{"compound": "TaW3B4", "space_group": "Pmm2", "method": "r²SCAN", "mean atomic volume [Å³ per atom]": 10.6}
{"compound": "Pt2Ag3", "space_group": "P63/mmc", "method": "r2SCAN+rVV10", "mean atomic volume [Å³ per atom]": 16.0}
{"compound": "OsB", "space_group": "P-6m2", "method": "PBEsol", "mean atomic volume [Å³ per atom]": 10.2}
{"compound": "BaSnOTe", "space_group": "P4/nmm", "method": "r²SCAN", "mean atomic volume [Å³ per atom]": 30.0}